First-principles data

* underdense amorphous InGaZnO4 of density 5.24 g/cm³, In atom (with a share of the trapped electrons; neighbours O at 2.08, 2.12 and 2.15 Å; nearest metal In at 2.96 Å; 5.43 Å from the defect) at interstitial H (charge -1; as a hydroxyl; nearest metals Ga at 2.5 Å, In at 2.6 Å, Zn at 2.8 Å, In at 3.0 Å and In at 3.1 Å): HSE06 ΔSCF on r2SCAN geometries (remark: not checked against measurements; a learned potential made the glass; metals trap two of the electrons, and in HSE06 such forms are almost never as stable as charge +1; without the cell's charged background, about 0.2 eV higher per unit of positive charge) ΔBE(In 3d) relative to the In mean in the defect-free film -0.53 eV
* amorphous mixed oxide of indium, gallium and zinc in the atomic proportions 3:1:1, In atom (neighbours O at 2.07, 2.07, 2.12, 2.16 and 2.23 Å; nearest metal In at 3.07 Å; 2.5 Å from the defect) at an O vacancy (charge +2; the missing O was bonded to 2 In, 1 Ga and 1 Zn; nearest metals Zn at 2.1 Å, In at 2.5 Å, In at 2.5 Å, Ga at 2.7 Å and In at 3.5 Å): HSE06 ΔSCF on r2SCAN geometries (remark: not checked against measurements; a learned potential made the glass; includes a lasting rearrangement of the glass; without the cell's charged background, about 0.2 eV higher per unit of positive charge) ΔBE(In 3d) relative to the In mean in the defect-free film 0.12 eV
* amorphous mixed oxide of indium, gallium and zinc in the atomic proportions 4:2:3, In atom (neighbours O at 2.11, 2.11, 2.20, 2.21 and 2.53 Å; H at 1.79 Å; nearest metal Ga at 3.32 Å; 1.79 Å from the defect) at an O vacancy holding one H (charge -1; as H on metal; the missing O was bonded to 3 In; nearest metals In at 1.7 Å, In at 2.1 Å, In at 2.3 Å, Ga at 3.0 Å and Zn at 3.1 Å): LAK ΔSCF on r2SCAN geometries (remark: not checked against measurements; a learned potential made the glass; it may ionize in a larger cell; metals trap two of the electrons, and in HSE06 such forms are almost never as stable as charge +1; without the cell's charged background, about 0.2 eV higher per unit of positive charge) ΔBE(In 3d) relative to the In mean in the defect-free film -0.04 eV
* amorphous mixed oxide of indium, gallium and zinc in the atomic proportions 10:1:1, In atom (neighbours O at 2.07, 2.07, 2.13, 2.17 and 2.20 Å; nearest metal In at 3.13 Å), pristine structure from quench run 2: LAK ΔSCF on r2SCAN geometries (remark: not checked against measurements; a learned potential made the glass) ΔBE(In 3d) relative to the In mean in the defect-free film 0.24 eV